DFT results

At the PBEsol on HSE06 geometries level, a pair made of an interstitial F atom and a vanadium dopant on a Si site in 4H-SiC (polytype: 4H, defect charge: -1, total spin: 1/2, Si site: hexagonal, approx. defect point group: Cs) (remark: a mean over unlike nuclei or directions) shows a sum of C atomic spin populations of -0.02 electrons, a sum of F atomic spin populations of 0.01 electrons, a sum of Si atomic spin populations of 0.10 electrons and a sum of V atomic spin populations of 0.90 electrons.